First-principles data

HSE06 run on Li2Mg2Ge2Te5 [P-3m1, No. 164] finished: calculated least direct gap = 1.47 eV, calculated band gap with spin-orbit coupling = 1.13 eV
HSE06 run on Na2NbO2N [Cmc2_1, No. 36] finished: calculated least direct gap = 4.41 eV
r2SCAN run on Ti2NbO2N3 [Cmcm, No. 63] finished: calculated least direct gap = 1.34 eV
HSE06 run on K3BP2 [P2_1/c, No. 14] finished: calculated least direct gap = 2.64 eV